Calculated properties

r²SCAN ΔSCF on r²SCAN+rVV10 geometries run on bare Rh(111), surface Rh atom (bonded to 9 Rh, and to Cl and Al of the adsorbate; 0.1 Å above the adsorbate-free surface's top heavy atom) beside the adsorbed product of the step AlCl3 → AlCl2* + Cl*, coverage 1.01 per nm² (remark: its lab check passed, but had no case like this; the product may have lower forms) finished: Rh 3d5/2 core-level binding energy relative to EF (calibrated against one experimental peak) = 307.02 eV, Rh 3d5/2 CLS relative to the substrate component = -0.20 eV, Rh 3d5/2 XPS shift due to initial-state effects, measured from the substrate's own peak = -0.29 eV, final-state relaxation term in BE(Rh 3d5/2) − BE(substrate Rh 3d5/2) = 0.09 eV